gaseous TaCl(NMe2), name: chloro(dimethylamido)tantalum; ωB97M-V//ωB97X-D3(BJ) (remark: a ground state's spin is unsure; spin-contaminated); proportion of Ta 6s character in the vertically ionised molecular orbital 52 %; proportion of Ta 5d character in the vertically ionised molecular orbital 43 %; root-mean-square radius of the orbital emptied on vertical ionisation 1.7 Å
gaseous Ta(O)Me, name: methyloxotantalum; ωB97M-V//ωB97X-D3(BJ) (remark: spin-contaminated); proportion of Ta 6s character in the vertically ionised molecular orbital 46 %; proportion of Ta 5d character in the vertically ionised molecular orbital 45 %; hole-orbital weight outside the occupied free-atom shells (vertical ionization) 6 %; root-mean-square radius of the orbital emptied on vertical ionisation 1.6 Å
gaseous Ta(SH), name: (sulfanyl)tantalum; ωB97M-V//ωB97X-D3(BJ) (remark: a ground state's spin is unsure); proportion of Ta 6s character in the vertically ionised molecular orbital 75 %; proportion of Ta 5d character in the vertically ionised molecular orbital 21 %; root-mean-square radius of the orbital emptied on vertical ionisation 1.9 Å